Computed values

compound & case & theory & remark & result \\
\hline
thermal ALD of TiSi2 on Si-terminated C49-TiSi2(021) (axes a < c < b) from TiBr4, then SiH4, then H2 & doses: 10 Pa for 2 s then 100 Pa for 10 s then 100 Pa for 10 s, with 5 s purges & a mean-field microkinetic model on rev-vdW-DF2 (worse than guessing on published processes) & this model missed its lab check; some by-products' volatility is assumed; no growth of TiSi2; that may be false, as this functional puts deposition too far uphill; not yet steady & net GPC (Si, 100 °C) 0.00 atoms/nm²; net GPC (Ti, 100 °C) 0.00 atoms/nm² \\
thermal ALD of WSi2 on Si-terminated tetragonal WSi2(112) from WBr5, then SiHCl3, then H2 & doses: 10 Pa for 2 s then 100 Pa for 10 s then 100 Pa for 10 s, with 5 s purges & a mean-field microkinetic model on optB88-vdW//rev-vdW-DF2 (worse than guessing on published processes) & this model missed its lab check; growth from the precursor alone may be false; some by-products' volatility is assumed; saturation is unsure, as dense layers rebuild the surface; etching; that may be false, as this functional puts deposition too far uphill; the amount may depend on the film's assumed reach & net GPC (Si, 400 °C) -10 atoms/nm²; net GPC (W, 400 °C) -5.0 atoms/nm² \\
thermal ALD of TaSi$_{2}$ on Si-terminated TaSi$_{2}$(10$\bar{1}$2) using Ta(CH$_{3}$)$_{3}$Cl$_{2}$, SiHCl$_{3}$ and H$_{2}$ in sequence & doses: 10 Pa for 2 s then 100 Pa for 10 s then 100 Pa for 10 s, with 5 s purges & a mean-field microkinetic model on rev-vdW-DF2 (worse than guessing on published processes) & this model missed its lab check; the model has no sink for the precursor's carbon, so any that stays limits growth; some by-products' volatility is assumed; saturation is unsure, as dense layers rebuild the surface; etching; that may be false, as this functional puts deposition too far uphill; etching may be this functional's error & net GPC (Si, 400 °C) -0.71 atoms/nm²; net GPC (Ta, 400 °C) -0.35 atoms/nm² \\